[DFT (PBEsol)] α-quartz SiO2 in P3121, -3% biaxial strain in the (0001) plane: low-frequency dielectric constant = 4.8; vs experimental value: unstrained SiO2 (quartz, P3121): static permittivity 4.5 (at 1.8 GHz)
[PBE+D3(BJ)] NaCl-type silver(I) iodide: low-frequency dielectric constant = 16.3; vs experimental value: AgI (sphalerite, F-43m): static permittivity 10
[DFT (PBEsol)] theta-Al2O3 in C2/m, -1% uniaxial strain along [001]: low-frequency dielectric constant = 8.7; vs experimental value: unstrained Al2O3 (R-3c): static permittivity 9 (substrate ceramic, at 1 MHz)
[DFT (r2SCAN)] Al4P3As in Amm2, uniaxially strained by +2.4% along [010], zero transverse strain: low-frequency dielectric constant = 9.8